Calculated properties

At the ωB97X-D3(BJ) level, the gas-phase conversion of NbCl5 to Nb(NH2NH)Cl4 via protonolysis by N2H4 with release of HCl shows a reaction entropy ΔSr (298 K, 1 bar) of -22.1 J/(mol K) and a reaction zero-point energy change ΔE_ZPE of -9.3 kJ/mol. According to ωB97X-D3(BJ), the homogeneous gas reaction in which MoO2I2 and BH3 swap ligands to yield MoH(O)2I and BH2I has a reaction entropy ΔSr (298 K, 1 bar) of 26.0 J/(mol K) and a reaction zero-point energy change ΔE_ZPE of 0.5 kJ/mol. At the ωB97X-D3(BJ) level, the homogeneous gas reaction in which SiCl4 and Al(C2H5)3 swap ligands to yield SiCl3CH2CH3 and Al(C2H5)2Cl shows a reaction entropy ΔSr (298 K, 1 bar) of 16.8 J/(mol K) and a reaction zero-point energy change ΔE_ZPE of 5.1 kJ/mol. According to ωB97X-D3(BJ), the gas-phase reaction HfI4 + cyclo[CH2SiH2CH2SiH2] → Hf(CH2SiH2CH2SiH2I)I3 (second reactant: a molecular model of a carbosilane ring of two Si; surface modeled: a low-k organosilicate) (remark: the new group bends back onto the metal, which a surface may not allow; the bond is only partly broken in the product) has a reaction entropy ΔSr (298 K, 1 bar) of -158.0 J/(mol K) and a reaction zero-point energy change ΔE_ZPE of 3.6 kJ/mol. According to ωB97X-D3(BJ), the gas-phase reaction Mo(cyclo[CH2CHCHCHCHCHCH])(CO)2 + SiF(OH)(OSiH3)2 → MoH(cyclo[CH2CHCHCHCHCHCH])(OSiF(OSiH3)2)(CO)2 (second reactant: a molecular model of a silanol beside a fluoride; surface modeled: silica) (remark: a species has a lower, rearranged form) has a reaction entropy ΔSr (298 K, 1 bar) of -217.9 J/(mol K) and a reaction zero-point energy change ΔE_ZPE of 0.2 kJ/mol. At the ωB97X-D3(BJ) level, the homogeneous gas reaction in which MoI4 and AlH(CH3)2 swap ligands to yield MoHI3 and Al(CH3)2I shows a reaction entropy ΔSr (298 K, 1 bar) of 24.4 J/(mol K) and a reaction zero-point energy change ΔE_ZPE of 2.1 kJ/mol. At the ωB97X-D3(BJ) level, gas-phase abstraction from WOF4 by atomic hydrogen to form WOF3 and HF shows a reaction entropy ΔSr (298 K, 1 bar) of 68.9 J/(mol K) and a reaction zero-point energy change ΔE_ZPE of 14.5 kJ/mol. According to ωB97X-D3(BJ), the gas-phase abstraction Ni(tmeda)Cl2 + CH3 → Ni(CH3N(CH2)CH2CH2N(CH3)CH3)Cl2 + CH4 (tmeda: tetramethylethylenediamine) (remark: spin-contaminated) has a reaction entropy ΔSr (298 K, 1 bar) of -8.7 J/(mol K) and a reaction zero-point energy change ΔE_ZPE of 6.8 kJ/mol. According to ωB97X-D3(BJ), the gas-phase conversion of Ga(CH3)3 to Ga(CH3)2Cl via protonolysis by HCl with release of CH4 has a reaction entropy ΔSr (298 K, 1 bar) of -6.7 J/(mol K) and a reaction zero-point energy change ΔE_ZPE of 11.3 kJ/mol. According to ωB97X-D3(BJ), MoOF4 + BH3 → MoH(BH2O)F4 (addition, gas phase) (remark: a species has a lower, rearranged form) has a reaction entropy ΔSr (298 K, 1 bar) of -125.7 J/(mol K) and a reaction zero-point energy change ΔE_ZPE of 12.3 kJ/mol. At the ωB97X-D3(BJ) level, the gas-phase reaction MoCl5 + SiH(OSiH3)3 → MoHCl4 + SiCl(OSiH3)3 (second reactant: a molecular model of a hydride; surface modeled: silica) shows a reaction entropy ΔSr (298 K, 1 bar) of 32.5 J/(mol K) and a reaction zero-point energy change ΔE_ZPE of -2.4 kJ/mol. According to ωB97X-D3(BJ), the vapor-phase conversion of RhH(CO)4 and OH into Rh(CO)4 and H2O by an abstraction mechanism has a reaction entropy ΔSr (298 K, 1 bar) of 11.0 J/(mol K) and a reaction zero-point energy change ΔE_ZPE of 9.4 kJ/mol. At the ωB97X-D3(BJ) level, CrO2Cl2 + NH3 → CrO(NH2)(OH)Cl2 (addition, gas phase) (remark: a species has a lower, rearranged form) shows a reaction entropy ΔSr (298 K, 1 bar) of -141.6 J/(mol K) and a reaction zero-point energy change ΔE_ZPE of 6.5 kJ/mol. According to ωB97X-D3(BJ), the homogeneous gas reaction in which ReF6 and Al(CH3)3 swap ligands to yield Re(CH3)F5 and Al(CH3)2F has a reaction entropy ΔSr (298 K, 1 bar) of 21.2 J/(mol K) and a reaction zero-point energy change ΔE_ZPE of 6.8 kJ/mol. According to ωB97X-D3(BJ), the gas-phase reaction Si(CH3)2(N(CH3)2)2 + cyclo[NHSiH2NHSiH2] → Si(CH3)2(N(CH3)2)(NHSiH2NHSiH2N(CH3)2) (second reactant: a molecular model of a silazane ring of two Si; surface modeled: silicon nitride) (remark: a structure keeps a stray imaginary mode) has a reaction entropy ΔSr (298 K, 1 bar) of -170.1 J/(mol K) and a reaction zero-point energy change ΔE_ZPE of 7.7 kJ/mol. At the ωB97X-D3(BJ) level, the homogeneous gas reaction in which MoF6 and AlH3 swap ligands to yield MoHF5 and AlH2F shows a reaction entropy ΔSr (298 K, 1 bar) of 36.1 J/(mol K) and a reaction zero-point energy change ΔE_ZPE of 8.5 kJ/mol. According to ωB97X-D3(BJ), the gas-phase protolysis Pt(CH3)3Cp + CH3OH → Pt(CH3O)(CH3)2Cp + CH4 has a reaction entropy ΔSr (298 K, 1 bar) of -43.0 J/(mol K) and a reaction zero-point energy change ΔE_ZPE of -3.6 kJ/mol. According to ωB97X-D3(BJ), the gas-phase ligand exchange Rh(C2H4)2Cp + Al(CH3)3 → Rh(C2H4)2(CH3) + Al(CH3)2Cp has a reaction entropy ΔSr (298 K, 1 bar) of 11.9 J/(mol K) and a reaction zero-point energy change ΔE_ZPE of -1.8 kJ/mol. At the ωB97X-D3(BJ) level, the gas-phase reaction HfCp2Cl2 + cyclo[NHSiH2NHSiH2] → Hf(NHSiH2NHSiH2(cyclo[CHCHCHCHCH]))CpCl2 (second reactant: a molecular model of a silazane ring of two Si; surface modeled: silicon nitride) (remark: the new group bends back onto the metal, which a surface may not allow; a structure keeps a stray imaginary mode) shows a reaction entropy ΔSr (298 K, 1 bar) of -168.8 J/(mol K) and a reaction zero-point energy change ΔE_ZPE of 3.0 kJ/mol. According to ωB97X-D3(BJ), the gas-phase conversion of SiH3N(CH3)2 to SiH3I via protonolysis by HI with release of HN(CH3)2 has a reaction entropy ΔSr (298 K, 1 bar) of 8.5 J/(mol K) and a reaction zero-point energy change ΔE_ZPE of 13.6 kJ/mol. According to ωB97X-D3(BJ), the gas-phase reaction MoOCl4 + SiH3OH → Mo(OSiH3)(OH)Cl4 (second reactant: a molecular model of a lone silanol, in its smallest model; surface modeled: silica) has a reaction entropy ΔSr (298 K, 1 bar) of -162.4 J/(mol K) and a reaction zero-point energy change ΔE_ZPE of 5.9 kJ/mol. According to ωB97X-D3(BJ), the gas-phase ligand exchange TiI4 + BH3 → TiHI3 + BH2I has a reaction entropy ΔSr (298 K, 1 bar) of 40.7 J/(mol K) and a reaction zero-point energy change ΔE_ZPE of -1.5 kJ/mol. At the ωB97X-D3(BJ) level, the gas-phase reaction HCl + Si(NH2)4 → NH3 + SiCl(NH2)3 (second reactant: a molecular model of an amino group; surface modeled: silicon nitride) shows a reaction entropy ΔSr (298 K, 1 bar) of 24.8 J/(mol K) and a reaction zero-point energy change ΔE_ZPE of 5.8 kJ/mol. According to ωB97X-D3(BJ), the homogeneous gas reaction in which TiI4 and SiH2Cl2 swap ligands to yield TiHI3 and SiHCl2I has a reaction entropy ΔSr (298 K, 1 bar) of 31.3 J/(mol K) and a reaction zero-point energy change ΔE_ZPE of -4.8 kJ/mol.